First-principles data

Compound  System  Theory  Result
gaseous MgI2  name: magnesium diiodide  ωB97X-D3(BJ)  zero-point energy 0.050 eV
gaseous BH2Me⁺  doublet, cation of: methylborane  ωB97X-D3(BJ)  zero-point energy 1.410 eV; lowest harmonic wavenumber 317 cm-1; highest harmonic wavenumber 3220 cm-1